DFT results

α-cristobalite SiO2(101) with 4.9 single silanols per nm², reaction O-SiHCl2* + H → O-SiCl2* + H2 (hydrogen abstraction by a radical; following O-H* + SiHCl3 → O-SiHCl2* + HCl; the grafted Si is bonded to one O of the surface), 1.63 nm² cell
functional: rev-vdW-DF2//r²SCAN+rVV10
remark: not checked against measurements
activation barrier (from the adsorbed state): -0.01 eV
transition-state energy (relative to the separated reactants): -0.03 eV
reverse barrier (from the adsorbed products): 0.79 eV
overall barrier (largest rise from any state to a later one, desorption included): 0.08 eV

clean Si(001)-2×1, strained by +1.5% in its plane, reaction Te (adatom) + Si (top layer) → Te (top layer) + Si (adatom) (an adatom's exchange into the top layer), 2.44 nm² cell
functional: r²SCAN+rVV10
remark: not checked against measurements; a bare dimer is flat rather than buckled in some state; a lower path may exist; a structure isn't fully relaxed; on this stretched face a flat dimer may be lower
activation barrier: 2.40 eV
reverse barrier: 1.48 eV

otherwise unpassivated Si(001)-(2×1), reaction In(CH3)2* → InCH3* + CH3* (decomposition of an adsorbed fragment; the group's CH3 moves to a surface Si atom that is three or more bonds from its site, and its In atom bonds to a surface Si atom that is two bonds from its site) at the two atoms of one dimer (Si-In(CH3)2 and Si-CH3), 2.36 nm² surface cell
functional: HSE06-D3(BJ)//r²SCAN+rVV10
remark: r2SCAN+rVV10 missed its lab check on barriers; the path was followed in a higher electronic state; the surface rearranged as it relaxed
activation barrier: 0.25 eV
reverse barrier: 1.68 eV

a-Si$_{3}$N$_{4}$ slab terminated by NH$_{2}$ (4.3 nm⁻²) and NH (4.3 nm⁻²), reaction N-H* + PH2(tBu) → N-PH(tBu)* + H2 (PH2(tBu) = (tert-butyl)phosphine), 1.16 nm² supercell
functional: rev-vdW-DF2//r²SCAN+rVV10
remark: r2SCAN+rVV10 missed its lab check on barriers; its edge-sharing tetrahedra may be unusually reactive; one patch of a glass that a learned potential made; the slab has a lower form
activation barrier (from the adsorbed state): 2.18 eV
transition-state energy (relative to the separated reactants): 1.71 eV

bare copper(111), reaction AlCl3 → AlCl2* + Cl*, 0.88 nm² supercell
functional: rev-vdW-DF2//r²SCAN+rVV10
remark: r2SCAN+rVV10 missed its lab check on barriers
activation barrier (from the adsorbed state): 0.21 eV
transition-state energy (relative to the separated reactants): -1.02 eV

OH-terminated amorphous HfO$_{2}$ (6.7 OH nm⁻²), reaction [C5H7O2]* + Hf(NEtMe)4 → NEtMe* + [C5H7O2]Hf(NEtMe)3* (Hf(NEtMe)4 = tetrakis(ethylmethylamido)hafnium) at a full inhibitor layer of acetylacetone (enol) (bound by Hacac + OH* → C5H7O2* + H2O; 3.3 per nm²), 1.19 nm² supercell
functional: optB88-vdW//r²SCAN+rVV10
remark: not checked against measurements; a higher saddle may lie on the way; an unconfirmed saddle; crowded by its periodic images; one patch of a glass that a learned potential made
activation barrier (from the adsorbed state): 2.45 eV

clean TiN (100) facet, reaction Zr(NMe2)4 → C8H23N4Zr* + H* (by C-H scission, with the H going to the surface's N; Zr(NMe2)4 = tetrakis(dimethylamido)zirconium), 1.16 nm² supercell
functional: optB88-vdW//r²SCAN+rVV10
remark: r2SCAN+rVV10 missed its lab check on barriers
activation barrier (from the adsorbed state): 1.42 eV
transition-state energy (relative to the separated reactants): -1.54 eV

Ru(0001), with a quarter layer of O in hcp hollows (2×2), reaction Ru(EtCp)2 → C14H17Ru* + H* (by C-H scission, on the surface's metal atoms; Ru(EtCp)2 = bis(ethylcyclopentadienyl)ruthenium), 1.01 nm² cell
functional: optB88-vdW//r²SCAN+rVV10
remark: r2SCAN+rVV10 missed its lab check on barriers; crowded by its periodic images
activation barrier (from the adsorbed state): 0.46 eV

amorphous MoO3 with 4.1 OH per nm² (a model of molybdenum's native oxide), reaction Ru(tmm)(CO)3 → Ru(tmm)(CO)2* + CO (Ru(tmm)(CO)3 = tricarbonyl(trimethylenemethane)ruthenium) at a full inhibitor layer of acetic acid (bound by AcOH + OH* → C2H3O2* + H2O; 4.1 per nm²), 1.46 nm² cell
functional: optB88-vdW//r²SCAN+rVV10
remark: not checked against measurements; a structure isn't fully relaxed; from a constrained structure, not a true saddle; one patch of a glass that a learned potential made; the reference layer relaxed to a lower form
activation barrier (from the adsorbed state): 1.70 eV

fluorinated m-ZrO$_{2}$($\bar{1}$11) with 18.0 F/nm², etch step *ZrF5 + *O + HF(g) + H2O(g) → *ZrF5-F + *O-H + H2O(g) (HF splitting its H-F bond over ZrF5 and O, with H2O as the proton's relay), 1.33 nm² surface cell
functional: HSE06-D3(BJ)//r²SCAN+rVV10
remark: not checked against measurements; a barrierless path may exist; a higher saddle may lie on the way; other bonds change too; the saddle covers only a later part of the step; the saddle may be that of another motion; the surface is metastable, as it has a lower form
activation barrier (from the start of the path): 1.26 eV
transition-state energy (relative to the separated reactants): -0.50 eV
overall barrier (largest rise from any state to a later one, desorption included): 1.99 eV

bare C54-TiSi2(001), reaction Mo(NMe2)4 → C8H23MoN4* + H* (by C-H scission; Mo(NMe2)4 = tetrakis(dimethylamido)molybdenum), 1.57 nm² cell
functional: r²SCAN+rVV10
remark: this method missed its lab check on barriers; other bonds change too; the slab has a lower form
activation barrier (from the adsorbed state): 0.75 eV
transition-state energy (relative to the separated reactants): -3.79 eV

TiO$_{2}$ in non-crystalline form, reaction Ti-O + NH3 → Ti-NH2 + H-O of one molecule with one Ti-O bond, at the bond with the most stable TS found
functional: PBE0-D3(BJ) on r²SCAN+rVV10 geometries
remark: barely checked against measurements; a learned potential made the glass; probably about 0.2 eV too low, to judge by coupled cluster on molecules; the search is unsure in glasses with a metal; the attacked bond doesn't fully break
activation barrier (from the molecule's lowest state beside the bond): 1.02 eV

otherwise H-covered AlN(0001), reaction NH2* + H* → NH3(g) (recombinative desorption) at two neighbouring top atoms (Al-NH2 and Al-H), H on three top atoms in four, 1.00 nm² cell
functional: r²SCAN+rVV10
remark: this method missed its lab check on barriers; the path was followed in a higher electronic state; the surface rearranged as it relaxed
activation barrier: 2.59 eV
reverse barrier (from the adsorbed products): 0.78 eV
overall barrier (largest rise from any state to a later one, desorption included): 4.22 eV

Si0.5Ge0.5(100)-(2×1), with one H on each dimer atom, etch step (*Ge)2(*GeH)SiH + H2O(g) → (*Ge)2SiH(OH) + *GeH2 (H2O breaking the Si-Ge dimer bond), at a site where one Si atom starts bonded to H at 1.49, Ge at 2.38, Ge at 2.39, Ge at 2.44 Å, 1.22 nm² cell
functional: r²SCAN+rVV10
remark: this method missed its lab check on barriers; one random arrangement of the alloy
activation barrier (from the adsorbed state): 1.14 eV
transition-state energy (relative to the separated reactants): 0.95 eV
reverse barrier: 1.65 eV
overall barrier (largest rise from any state to a later one): 1.14 eV

otherwise H-covered 4H-SiC(000-1), reaction SiHCl3(g) → SiCl3* + H* (dissociative adsorption) at two neighbouring top atoms (bare C and bare C), 0.98 nm² cell
functional: RPBE//r²SCAN+rVV10
remark: r2SCAN+rVV10 missed its lab check on barriers; a barrierless path may exist; a spin crossing wasn't calculated; its electronic state is in doubt
activation barrier (from the adsorbed state): 0.04 eV
transition-state energy (relative to the separated reactants): 0.22 eV
reverse barrier: 3.44 eV
overall barrier (largest rise from any state to a later one): 0.22 eV

GaAs(110) surface without adsorbates, reaction HfCl4 → HfCl3* + Cl* (dissociative adsorption), 1.35 nm² surface cell
functional: HSE06-D3(BJ)//r²SCAN+rVV10
remark: r2SCAN+rVV10 missed its lab check on barriers
activation barrier (from the adsorbed state): 0.45 eV
transition-state energy (relative to the separated reactants): -1.07 eV
reverse barrier (from an intermediate): 0.36 eV
overall barrier (largest rise from any state to a later one): 0.45 eV

biaxially strained (−1.5%) clean Si(001)-(2×1), reaction P (second layer) + Si (top layer) → P (top layer) + Si (second layer) (direct exchange between the top two layers; the two bonded atoms swap places directly, with no adatom or vacancy to help), 2.29 nm² surface cell
functional: rev-vdW-DF2//r²SCAN+rVV10
remark: not checked against measurements; a higher saddle may lie on the way; its electronic state is in doubt
activation barrier: 1.22 eV
reverse barrier: 1.79 eV
overall barrier (largest rise from any state to a later one): 1.24 eV

clean InN(11-20), reaction Si (adatom) + In (top layer) → Si (top layer) + In (adatom) (an adatom's exchange into the top layer), 1.40 nm² cell
functional: rev-vdW-DF2//r²SCAN+rVV10
remark: not checked against measurements
activation barrier: 0.07 eV
reverse barrier: 2.40 eV

hydroxylated (010) surface of β-Ga$_{2}$O$_{3}$ with terminal and bridging OH densities of 5.8 and 5.8 nm⁻², respectively, reaction O-H* + (O)2GaEt* → (O)3Ga* + C2H6 (later ligand exchange; following O-H* + GaEt3 → O-GaEt2* + C2H6 and then O-H* + O-GaEt2* → (O)2GaEt* + C2H6; the grafted Ga is bonded to two O and two OH of the surface), 1.37 nm² surface cell
functional: RPBE//r²SCAN+rVV10
remark: r2SCAN+rVV10 missed its lab check on barriers
activation barrier: 1.54 eV
reverse barrier (from the adsorbed products): 1.26 eV

hydroxylated α-Al$_{2}$O$_{3}$ substrate, (0001) face, bridging OH site density 15.3 nm⁻², reaction O-H* + ZrCl4 → O-ZrCl3* + HCl (first ligand exchange), 1.37 nm² surface cell
functional: r²SCAN+rVV10
remark: this method missed its lab check on barriers
activation barrier (from the adsorbed state): 1.16 eV
transition-state energy (relative to the separated reactants): -1.53 eV

Ti(0001) with 3.4 F per nm² on its terrace, etch step *TiF3 + *F → TiF4(g) (the Ti is an adatom, and takes F from the terrace), 1.19 nm² cell
functional: r²SCAN+rVV10
remark: not checked against measurements; a higher saddle may lie on the way; r2SCAN+rVV10's magnetism here may be an artefact
activation barrier: 0.55 eV
reverse barrier (from the adsorbed products): 0.23 eV
overall barrier (largest rise from any state to a later one, desorption included): 4.24 eV

F-covered Ge(111), reaction H2(g) + F* → H* + HF(g) (exchange with a surface group; the two bonds swap partners) at a surface Ge atom, 1.25 nm² cell
functional: r²SCAN+rVV10
remark: not checked against measurements
activation barrier (from the adsorbed state): 1.57 eV
transition-state energy (relative to the separated reactants): 1.53 eV

a-Ta₂O₅ slab with 4.7 OH per nm² following Mo(CO)₆ → Mo(CO)₅(ads) + CO(g), reaction Mo(CO)5* + H2 → Mo(CO)4(H2)* + CO, surface cell area 1.27 nm²
functional: HSE06-D3(BJ)//r²SCAN+rVV10
remark: not checked against measurements; one patch of a glass that a learned potential made; the adsorbed and transition states count from slightly different forms of the surface; the ligand could probably leave far faster unaided; the reference surface relaxed to a lower form; the saddle may be that of another motion; the slab has a lower form
activation barrier (from the adsorbed state): 1.00 eV

hydrogenated amorphous silicon carbide (SiC:H) with 42% H (modelled as Si40C44H60), reaction Si-C + H2 → Si-H + H-C of one molecule with one Si-C bond, at the bond with the lowest transition state found
functional: r²SCAN on r²SCAN+rVV10 geometries
remark: barely checked against measurements; the glass is a bond-switching model; probably about 0.2 eV too low, to judge by coupled cluster on molecules
activation barrier (from the molecule's lowest state beside the bond): 1.16 eV